Simulation summary

InGaAlP3 (space group P3m1, #156) | PBEsol | electron effective mass 0.11 m_e
Hg2ZnTe3 (space group Imm2, #44), (100) face, 9.1-Å-thick slab | revPBE+D3(BJ) (remark: doubtful: it includes the strain energy of another functional's geometry) | γ_surf 0.4 J m⁻²